We ran PBEsol on FeMnCo$_{2}$Pt$_{8}$ in No. 162 (constrained to the FeMnCo$_{2}$Ni$_{8}$ lattice) (remark: doubtful: the cells may be in different spin or electronic states, so their differences needn't come from the stated change) and found that its net spin moment is 0.3 Bohr magnetons per atom.